Computed values

gas-phase reaction CH3C(CH2)NC(CH3)NCCH2 → CH3C(CH2)NCCH2 + CH2CNH by ωB97M-V//PBE0-D3(BJ) (remark: this method missed its lab check on main-group barriers) -> ΔH‡ at 298 K for one step 234.6 kJ mol⁻¹
the gas-phase reaction BCl2(NMe2) → BHCl2 + MeN=CH2 by CCSD(T)//PBE0-D3(BJ) (remark: not checked against measurements) -> enthalpy of activation, ΔH‡, at T = 298 K for one step 274.7 kJ mol⁻¹
the gas-phase reaction Co(EtCp)2 → Co + [CH3][CH2][C]1[CH][CH][CH]([CH]2[CH][CH][CH][C]2[CH2][CH3])[CH]1 by optB88-vdW//PBE0-D3(BJ) (remark: the same calculation in ωB97M-V missed its lab check on main-group barriers; the saddle lies below the separated products; a ground state's spin is unsure; a bond opens before this saddle, over an unknown barrier; the products need a change of spin) -> ΔH‡ at 298 K for one step 252.7 kJ mol⁻¹
HfCl4 + HCOOH → Hf(HCOO)Cl3 + HCl (gas-phase protonolysis) by PBE0-D3(BJ)//ωB97X-D3(BJ) (remark: the same calculation in ωB97M-V missed its lab check on activation energies) -> enthalpy barrier at 298 K with respect to the free reactants on the singlet potential energy surface 9.0 kJ mol⁻¹
the gas-phase silylation TaF5 + SiHCl3 → Ta(SiCl3)F4 + HF by r2SCAN-D4//ωB97X-D3(BJ) (remark: not checked against measurements; the saddle lies below the separated products) -> enthalpy barrier at 298 K with respect to the free reactants on the singlet potential energy surface 159.7 kJ mol⁻¹
gas-phase reaction TiCl3(OEt) → TiHCl3 + MeCHO by CCSD(T)//PBE0-D3(BJ) (remark: not checked against measurements; the saddle lies below the separated products) -> enthalpy of activation, ΔH‡, at T = 298 K for one step 231.5 kJ mol⁻¹
gas-phase reaction Ru(chd)(CO)2 + C6H5OH → RuH(OC6H5)(chd)(CO)2, second reactant: a molecular model of a phenolic hydroxyl; surface modeled: an oxidised carbon mask, or a resist; chd: 1,3-cyclohexadiene by ωB97M-V//ωB97X-D3(BJ) (remark: not checked against measurements) -> enthalpy barrier at 298 K with respect to the free reactants on the singlet potential energy surface 70.9 kJ mol⁻¹
gas-phase reaction Sn(NEt2)2 → Sn(NHEt)(NEt2) + C2H4 by r2SCAN-D4//PBE0-D3(BJ) (remark: not checked against measurements) -> enthalpy of activation, ΔH‡, at T = 298 K for one step 239.7 kJ mol⁻¹
gas-phase insertion reaction of SiCl2 with WF6 giving W(SiCl2F)F5 by PW6B95-D3(BJ)//ωB97X-D3(BJ) (remark: the same calculation in ωB97M-V missed its lab check on activation energies) -> enthalpy barrier at 298 K with respect to the free reactants on the singlet potential energy surface 40.0 kJ mol⁻¹
the gas-phase reaction AlH2(vinyl) → AlH + C2H4 by CCSD(T)//ωB97M-V (remark: not checked against measurements) -> enthalpy of activation, ΔH‡, at T = 298 K for one step 278.0 kJ mol⁻¹
the gas-phase reaction Al(MeCp)Cl2 → AlHCl2 + cyclo[C(CH2)CHCHCHCH] by RPBE//PBE0-D3(BJ) (remark: the same calculation in ωB97M-V missed its lab check on main-group barriers; a bond opens before this saddle, over an unknown barrier) -> ΔH‡ at 298 K for one step 177.5 kJ mol⁻¹
gas-phase reaction Sc(NEtMe)3 → ScH(NEtMe)2 + MeN=CHMe by r2SCAN-D4//PBE0-D3(BJ) (remark: not checked against measurements; the saddle lies below the separated products) -> enthalpy of activation, ΔH‡, at T = 298 K for one step 83.4 kJ mol⁻¹
gas-phase reaction SnMe(NMe2)3 + H2O → Sn(NMe2)3(OH) + CH4 by r2SCAN-D4//PBE0-D3(BJ) (remark: not checked against measurements; the barrier from the reactants' complex may be much higher) -> single-step enthalpy barrier at 298 K from separated reactants 105.6 kJ mol⁻¹
gas-phase reaction AlH2(OtBu) → AlH2(OH) + Me2C=CH2 by PBE0-D3(BJ) (remark: not checked against measurements) -> enthalpy of activation, ΔH‡, at T = 298 K for one step 241.2 kJ mol⁻¹, single-step entropy of activation, ΔS‡, at 298 K and 1 bar 13 J/(mol K)
gas-phase oxidative addition Ru(PhEt) + NH3 → RuH(PhEt)(NH2), PhEt: ethylbenzene by PBE0-D3(BJ)//ωB97X-D3(BJ) (ωB97X-V for some structures) (remark: the same calculation in ωB97M-V missed its lab check on activation energies) -> enthalpy barrier at 298 K with respect to the free reactants on the singlet potential energy surface 12.5 kJ mol⁻¹
the gas-phase reaction Ca(OEt)2 → Ca(OH)(OEt) + C2H4 by PBE0-D3(BJ) (remark: not checked against measurements) -> enthalpy of activation, ΔH‡, at T = 298 K for one step 257.7 kJ mol⁻¹, single-step entropy of activation, ΔS‡, at 298 K and 1 bar 4 J/(mol K)
abstraction Ga(CH3)3(g) + Cl(g) → Ga(CH2)(CH3)2(g) + HCl(g) by ωB97M-V//ωB97X-D3(BJ) (remark: this method missed its lab check on activation energies; the saddle lies below the separated products) -> enthalpy barrier at 298 K with respect to the free reactants on the doublet potential energy surface -27.0 kJ mol⁻¹
gas-phase reaction SiH3Br → SiHBr + H2 by r2SCAN-D4//PBE0-D3(BJ) (remark: the same calculation in ωB97M-V missed its lab check on main-group barriers) -> ΔH‡ at 298 K for one step 239.1 kJ mol⁻¹
gas-phase formation of SiHCl2CH2CH3 and Zn(C2H5)Cl from SiHCl3 and Zn(C2H5)2 via ligand exchange by r2SCAN-D4//ωB97X-D3(BJ) (remark: not checked against measurements) -> enthalpy barrier at 298 K with respect to the free reactants on the singlet potential energy surface 61.4 kJ mol⁻¹
the gas-phase reaction HfCp(OtBu)3 → HfCp(OH)(OtBu)2 + Me2C=CH2 by ωB97M(2)//PBE0-D3(BJ) (remark: not checked against measurements) -> enthalpy of activation, ΔH‡, at T = 298 K for one step 247.5 kJ mol⁻¹
gas-phase reaction TaCl4(NHEt) → TaHCl4 + HN=CHMe by ωB97M-V//PBE0-D3(BJ) (remark: not checked against measurements; the saddle lies below the separated products) -> enthalpy of activation, ΔH‡, at T = 298 K for one step 152.5 kJ mol⁻¹, Gibbs activation energy of the one-step reaction at 298 K and 1 bar 155 kJ mol⁻¹, Gibbs activation energy of the one-step reaction at 500 K and 1 bar 156 kJ mol⁻¹, Gibbs activation energy of the one-step reaction at 700 K and 1 bar 157 kJ mol⁻¹
abstraction SiH3I(g) + H(g) → SiH3(g) + HI(g) by r2SCAN-D4//ωB97X-D3(BJ) (remark: the same calculation in ωB97M-V missed its lab check on activation energies; the saddle lies below the separated products) -> enthalpy barrier at 298 K with respect to the free reactants on the doublet potential energy surface -2.7 kJ mol⁻¹
gas-phase reaction AlH2(NMe2) → AlH + HNMe2 by ωB97M(2)//PBE0-D3(BJ) (remark: not checked against measurements; the program warned about an electronic state) -> enthalpy of activation, ΔH‡, at T = 298 K for one step 287.4 kJ mol⁻¹
gas-phase reaction Ge(OEt)2 → Ge(OH)(OEt) + C2H4 by ωB97M-V//PBE0-D3(BJ) (remark: not checked against measurements) -> enthalpy of activation, ΔH‡, at T = 298 K for one step 264.4 kJ mol⁻¹, Gibbs activation energy of the one-step reaction at 298 K and 1 bar 264 kJ mol⁻¹, Gibbs activation energy of the one-step reaction at 500 K and 1 bar 263 kJ mol⁻¹, Gibbs activation energy of the one-step reaction at 700 K and 1 bar 262 kJ mol⁻¹